Simulation summary

An O atom (bonded to 1 In, 1 Ga and 2 Zn; 3.22 Å from the defect) at interstitial H (charge +1; as a hydroxyl; nearest metals Ga at 2.3 Å, In at 2.8 Å, In at 2.9 Å, In at 3.2 Å and In at 3.3 Å) in low-density non-crystalline InGaZnO4 (mass density 5.53 g/cm³) was studied in HSE06 on r²SCAN geometries (remark: such values missed their lab check; a learned potential made the glass), where its electric quadrupole coupling constant C_Q of the O-17 nucleus equals 1.80 MHz.
the reaction Ti(NH)Br3* → Ti(HBr)NBr2* on N/Ti-terminated TiN(100) was studied in rev-vdW-DF2 (remark: this method puts whole depositions too far uphill; a bond is so stretched that an adsorbate may be little more than its pieces), where its ΔE_rxn (species adsorbed separately) equals 2.29 eV.
the reaction IrO(CH2CHCH2)* → IrO* + CH2CHCH2* on Ir(111) was studied in rev-vdW-DF2, where its Ir-C bond length in the transition state (breaking bond) equals 2.32 angstrom, its magnitude of the imaginary vibrational wavenumber at the saddle point, slab kept rigid equals 115 cm-1, its net Bader charge of the adsorbate at the transition state equals -0.10 e and its ZPE(TS) − ZPE(reactant state) equals -0.02 eV.
the aqueous cleavage of the Ge-O bond of GeF3-OGe(OH)3 (a cluster model of GeO2) by HCl (3 further explicit waters, etchant at 1 mol/L, its parts already together, associative path) was studied in ωB97M-V/C-PCM//B3LYP-D4 (remark: this method missed its lab check), where its ΔG(separated reactants → reactant complex) at 25 °C equals 13.4 kJ/mol, its Gibbs free energy of the first intermediate (adduct) relative to the separated reactants at 25 °C equals 2.2 kJ/mol, its ΔG‡(TS2) with respect to the separated reactants for Ge–Cl bond formation at 25 °C equals -2.4 kJ/mol, its Gibbs free energy of the second intermediate (adduct) relative to the separated reactants at 25 °C equals -30.4 kJ/mol, its relative Gibbs energy of intermediate 3 (adduct, 25 °C, separated reactants = 0) equals -40.7 kJ/mol and its ΔG(TS4) vs. separated reactants (H transfer, 25 °C) equals -20.0 kJ/mol.
H2S on a Si(100)-(2×1) slab whose dimer atoms each carry one H (coverage 0.85 per nm², intact) was studied in RPA+rSE@PBEsol//r²SCAN+rVV10 (remark: not checked against measurements), where its binding energy to the surface (negative if bound) equals -0.21 eV.
An O atom (bonded to 2 In and 1 Ga; 2.20 Å from the defect) at interstitial H (charge -1; as a hydroxyl; nearest metals Ga at 2.4 Å, Zn at 2.7 Å, Ga at 2.9 Å, In at 3.1 Å and In at 3.2 Å) in a-In–Ga–Zn–O with cation ratio In:Ga:Zn = 1:3:2 was studied in LAK on r²SCAN geometries (remark: such values missed their lab check; a learned potential made the glass; metals trap two of the electrons, and in HSE06 such forms are almost never as stable as charge +1; includes a lasting rearrangement of the glass), where its electric quadrupole coupling constant C_Q of the O-17 nucleus equals 5.22 MHz.
the gas-phase reaction SiCl3(CH2CH2CH3) + Si(O)(OSiH3)3 → SiCl3(CHCH2CH3) + Si(OH)(OSiH3)3 (second reactant: a molecular model of a non-bridging oxygen, which is an Si-O radical; surface modeled: silica) was studied in PW6B95-D3(BJ)//ωB97X-D3(BJ) (remark: not checked against measurements), where its enthalpy of the doublet transition state relative to the separated reactants at 298 K equals -35.1 kJ/mol.
Within B2GP-PLYP-D3(BJ)//ωB97X-D3(BJ), the gas-phase dissociative electron attachment e⁻ + c-C5H10 → C5H9⁻ (SMILES [CH]1CCCC1) + H (parent molecule: cyclopentane) (remark: not checked against measurements) is found to have a 0 K thermochemical threshold energy of 4.21 eV.
the polar dissociation of an isolated ZnCl(OAc) molecule to Zn(OAc)⁺ and Cl⁻ by electron impact was studied in ωB97M-V//ωB97X-D3(BJ) (remark: not checked against measurements), where its 0 K thermochemical threshold energy equals 8.82 eV.
Within r²SCAN+rVV10, the reaction O-Sn(NMe2)3* + OH → O-Sn(NMe2)2(OH)* + NMe2 (ligand's substitution by a radical; following O-H* + Sn(NMe2)4 → O-Sn(NMe2)3* + HNMe2; the grafted Sn is bonded to one O of the surface) on silanol-terminated SiO2(101) in the α-cristobalite structure, α_OH = 4.9 OH/nm² (single silanols only) (1.63 nm² cell) is found to have a ZPE contribution to the overall reaction energy, with reactants and products both at infinite separation of 0.00 eV.
rutile TiO2 ((111) film at -2% biaxial strain, space group Cm, the ideal rutile cell's axes a ≤ b) was studied in GGA-PBEsol (remark: the same calculation in PBEsol on the r2SCAN+rVV10 structure missed its lab check; its symmetry isn't settled), where its optical relative permittivity parallel to a equals 7.45, its ion-clamped dielectric constant along b equals 7.45 and its ε_∞ along c equals 8.69.
a single Se atom adsorbed on a suspended 2H-WSe2 monolayer was studied in r²SCAN+rVV10 (remark: not checked against measurements), where its uncharged defect formation energy with solid selenium as the reservoir equals 1.44 eV, its E^f(q = 0) at the W-rich limit equals 2.25 eV and its E^f(q = 0) at the Se-rich limit equals 1.44 eV.